LaMnPb2 (I4/mmm) / PBE (remark: not the ground state) / calculated density: 9.094 g/cc / average nearest-neighbor distance ⟨dNN⟩: 3.115 Å / a-axis length: 4.701 Å / lattice parameter c: 20.10 Å / avg. NN distance at the La site (12 neighbors): 3.443 Å
BaSrCr2O6 (Fm-3m), (001) biaxial strain, ε = +1% / PBE / DOS near EF (about ±0.2 eV): 0.743 states/eV per atom